compound  space group  functional  theoretical band gap [eV]  experiment
BaTiO3  I4/m  r²SCAN  2.92  BaTiO3 (P4mm): band gap 3.3 eV (n-type)